Calculated properties

wurtzite gallium nitride, lithium–aluminum defect pair (Li_i–Al_Ga), charge +1, atom: Al with 4 N at 1.89 to 1.92 Å, part of the defect by r2SCAN ΔSCF (remark: such values missed their lab check, which had only other elements) → Al 2p core-level shift with respect to Al_Ga in the 0 charge state 0.44 eV, Al 2p initial-state CLS vs. Al_Ga (q = 0) 0.43 eV, core-hole screening contribution to the Al 2p binding-energy shift with respect to substitutional Al_Ga with charge 0 0.01 eV
reaction (Cp)* → cyclo[CCHCHCHCH]* + H* on Si-terminated MnP-type RhSi(011) (axes b < a < c) precovered with 12.6 Si per nm², A = 1.58 nm² by r2SCAN+rVV10//rev-vdW-DF2 (remark: the same calculation in rev-vdW-DF2 missed its lab check on clean surfaces' barriers; the barrier may be too high, as the path starts above the reactants' lowest state; the surface itself rearranges; the search may have missed a lower arrangement of the layer; the clean surface was searched harder than the layer) → change in transition-state energy from the clean surface, with both energies relative to the gas -0.04 eV
amorphous In-Ga-Zn oxide (In:Ga:Zn = 2:1:3), O atom (of a hydroxyl; neighbours In at 2.12 Å (which has 4 O), In at 2.32 Å (5 O), In at 2.60 Å (6 O); H at 0.973 Å; 0.97 Å from the defect) at interstitial H (charge +1; as a hydroxyl; nearest metals In at 2.5 Å, In at 2.7 Å, In at 2.8 Å, Zn at 2.9 Å and Zn at 3.1 Å) by r2SCAN ΔSCF (remark: a learned potential made the glass; without the cell's charged background, about 0.2 eV higher per unit of positive charge) → O 1s XPS binding energy shift vs. the mean over O atoms in the defect-free film 1.90 eV
zinc-blende gallium arsenide, gallium–carbon defect pair (Ga_As–C_As), charge 0, spin 1/2, about Cs symmetry, nucleus: Ga with 3 As at 2.41 to 2.48 Å and 1 Ga at 2.52 Å, 2.52 Å from the atom with the most spin, mean of 2 alike by r2SCAN on HSE06 geometries (remark: probably depends on the cell's size) → spin-up minus spin-down electron count in the atom's Voronoi cell 0.122 electrons
In dangling bond (backed by two P and one O) with Si in place of the In near the interface of Al2O3 on In-terminated InP(001), in InP, 0.3 Å from the lower cation-terminated InP(001)/Al2O3 interface (no. 2) by HISS (remark: one site in one model; the defect moves or rebonds away from this site; a hybrid's energy for a metal is a doubtful reference; not checked against measurements) → passivation reaction energy (negative if exothermic) exchanging atoms with Si and tetragonal In (Fermi level at mid-gap of InP) -0.03 eV
amorphous In-Ga-Zn-O (In:Ga:Zn = 1:1:4), O atom (bonded to 2 In and 2 Zn; 3.41 Å from the defect) (the higher in coupling of 2 such) at an O vacancy (charge +2; the missing O was bonded to 1 In, 1 Ga and 2 Zn; nearest metals Zn at 2.6 Å, In at 2.6 Å, Ga at 2.7 Å, Zn at 2.8 Å and Ga at 3.2 Å) by LAK on r2SCAN geometries (remark: such values missed their lab check; a learned potential made the glass) → electric quadrupole coupling constant C_Q of the O-17 nucleus 3.16 MHz
MoSSe bilayer undergoing AbA BcB → AbA CaC interlayer sliding, layers S-Mo-Se (lower) and Se-Mo-S (upper) counted from the bottom, biaxial strain ε = +4%, site order: bottom to top, uppercase = anion by r2SCAN+rVV10 (remark: not checked against measurements) → sliding energy barrier per unit area 1.641 meV/Å^2, max. interlayer shear stress 426 MPa, monolayer 2D elastic constant C11 99.2 N/m, monolayer 2D elastic constant C12 24.8 N/m
diamond cubic Si in Fd-3m, S on Si's site next to interstitial H, charge 0, spin 1/2, about C3v symmetry, nucleus: H with 1 Si at 1.52 Å, part of the defect, 5.9 Å from the atom with the most spin by r2SCAN on HSE06 geometries (remark: the cell is far too small for this state) → isotropic hyperfine constant a of the ¹H nucleus 7.10 MHz, ¹H dipolar hyperfine coupling T (A∥ = a_iso + 2T) 0.10 MHz, spin-up minus spin-down electron count in the atom's Voronoi cell 0.003 electrons
amorphous InGaZnO4 (cooled at 3 K/ps), O atom (bonded to 2 Ga and 1 Zn at 1.81 to 2.01 Å), defect-free, quenched sample 6 by r2SCAN (remark: such values missed their lab check; a learned potential made the glass) → electric quadrupole coupling constant C_Q of the O-17 nucleus 5.20 MHz, EFG tensor asymmetry 0.36
amorphous In-Ga-Zn-O (In:Ga:Zn = 2:3:1), O atom (bonded to 1 In and 3 Ga; 3.88 Å from the defect) at an O vacancy (charge 0; the missing O was bonded to 1 In and 2 Ga; nearest metals Ga at 1.6 Å, In at 1.7 Å, Ga at 2.2 Å, Zn at 2.9 Å and In at 3.1 Å) by r2SCAN (remark: such values missed their lab check; a learned potential made the glass) → electric quadrupole coupling constant C_Q of the O-17 nucleus -1.79 MHz, EFG tensor asymmetry 0.59
monoclinic ZrO2 in P21/c, Cl on O's site next to interstitial F, charge +1, spin 1/2, on the O site with 3 Zr at a mean 2.09 Å, about C1 symmetry, nucleus: Zr with 7 O at 2.06 to 2.26 Å, 2.26 Å from the atom with the most spin by HSE06 (remark: this charge is never the stable one; the isotropic part is numerically unsure by about 3 MHz; the isotropic part lacks core polarization) → zirconium-91 principal hyperfine coupling (smallest in magnitude) 7.78 MHz, A(⁹¹Zr) principal value (middle in magnitude) 7.96 MHz, A(⁹¹Zr) principal value (largest in magnitude) 9.18 MHz
YF3(010) slab with one more YF3 unit, reaction Y* + 3 F* + 3 Hacac(g) → Y(acac)3(g) + 3 HF(g) at the added Y atom (originally bonded to 6 F), cell area 1.66 nm² by RPBE//r2SCAN+rVV10 (remark: r2SCAN+rVV10 missed its lab check on which materials etch) → energy of the overall reaction per atom removed 1.29 eV
amorphous In-Ga-Zn-O (In:Ga:Zn = 1:4:1), O atom (bonded to 2 Ga and 1 Zn at 1.81 to 2.09 Å), defect-free, melt-quenched sample 5 by HSE06 on r2SCAN geometries (remark: such values missed their lab check; a learned potential made the glass) → electric quadrupole coupling constant C_Q of the O-17 nucleus 4.56 MHz
α-alumina in R-3c, rhombohedral, zinc–magnesium defect pair (Zn_Al–Mg_Al), ground-state structure at each charge state q by HSE06 (remark: the supercell may bias an open shell's anisotropy; not checked against measurements) → strain derivative of the defect formation energy, dE_f/dε, for biaxial tension in the (001) plane, q = +1, EF at the VBM -210 meV/%, strain derivative of the defect formation energy for uniaxial stress along [100] (tensile strain positive), charge state +1, EF at the VBM, minimum over defect orientations -88 meV/%, maximum strain derivative of the defect formation energy over orientations, uniaxial tension along [100], charge state +1, Fermi level at the VBM -58 meV/%
cubic titanium carbide in Fm-3m, cubic, bismuth diffusion by exchange with a vacancy, on the C sublattice, in a pair with one C vacancy by RPBE on r2SCAN geometries (remark: not checked against measurements; activation energies built on it missed their lab check) → 3D migration barrier 2.88 eV, E_saddle,max (solute hops) − E_min (solute–vacancy pair) 1.58 eV
one excess Ta atom in hydrogenated a-SiCN at 39 at.% H, EF − E_VBM = Eg/2 by DD-PBE0 on r2SCAN geometries (remark: not checked against measurements; the glass is a bond-switching model; no lower charge was tried) → thermodynamically stable charge state 1 e
zinc-blende indium phosphide, rhodium substituting for indium (Rh_In), ground-state structure at each charge state q by HSE06 → relaxation volume ΔV_rel of the -1 charge state, Fermi energy at the valence band edge -13.9 Å^3, relaxation volume in charge state -1 with the Fermi level at the conduction band minimum -28.1 Å^3, strain derivative of the defect formation energy, dE_f/dε, for biaxial tension in the (001) plane, q = -1, EF at the VBM 56 meV/%, slope of defect formation energy vs. tensile strain, uniaxial stress along [110], charge -1, Fermi level at the valence band edge 28 meV/%
amorphous HfO2 surface with 6.7 OH groups per nm², band of the bend of OH bonded to two Hf (the 2nd highest in wavenumber of 3 such; one mode per cell) at the reacting site before the step O-H* + SiMe3(NMe2) → O-SiMe3* + HNMe2, simulation cell of 1.2 nm² by PBEsol (remark: not checked against measurements; one small patch, and a learned potential made the glass) → infrared intensity per cell for polarization perpendicular to the surface 9.4 km/mol
amorphous In-Ga-Zn-O (In:Ga:Zn = 2:1:1), O atom (bonded to 1 In and 3 Zn; 3.33 Å from the defect) at interstitial H (charge +1; as a hydroxyl; nearest metals Zn at 2.5 Å, In at 2.6 Å, Zn at 2.7 Å, Ga at 2.9 Å and Zn at 2.9 Å) by r2SCAN (remark: such values missed their lab check; a learned potential made the glass; includes a lasting rearrangement of the glass) → electric quadrupole coupling constant C_Q of the O-17 nucleus -1.25 MHz, EFG tensor asymmetry 0.22
the gas-phase silylation IrCl3 + SiH2Cl2 → Ir(SiHCl2)Cl2 + HCl by r2SCAN-D4//ωB97X-D3(BJ) (remark: not checked against measurements; strong spin-orbit coupling is left out) → ΔrH(298 K) -87.9 kJ/mol
transition state for diffusion of F into the Si-terminated C49-TiSi2(021) surface, axes a < c < b, the most weakly bound atom of an adsorbed layer of 9.8 F atoms/nm² (8 per cell), with the others left on the surface, between its most stable site up to 2.37 Å deep and that 2.37 to 4.73 Å deep by rev-vdW-DF2 (remark: the real surface would probably be partly covered by its own adatoms; rough, as the saddle is mainly a motion of other atoms; the saddle leads to a state with a displaced host atom) → lower of the two F vibrational frequencies perpendicular to the path (host atoms fixed) 233 1/cm, ν⊥(F) (higher of two modes perpendicular to the path, fixed host) 266 1/cm
clean InAs(110), etch step (*As)(*AsH)(*F)InF2 → the surface without it + InF3(g) (InF3 leaving; once the site has reacted with 3 HF), cell area 1.57 nm² by RPBE//r2SCAN+rVV10 (remark: not checked against measurements; it's only for a move to another site) → reaction energy excluding product desorption -0.24 eV
interstitial hydrogen in amorphous indium titanium oxide (In:Ti = 5:1), N = 155 atoms, sample 1 by DD-PBE0 (remark: a learned potential made the glass; the activation energy is too high, to judge by measurements on In-Ga-Zn oxides; the highest saddle's energy is only estimated) → percolation barrier for migration, referenced to the deepest site, charge +1 1.48 eV
bulk solid LaF3 in P-3c1, etch reaction LaF3(s) + PEt3(g) → LaF3(PEt3)(g) by ωB97M-V//r2SCAN+rVV10 (remark: only r2SCAN+rVV10 has a lab check's verdict) → energy of the overall reaction per atom removed 3.77 eV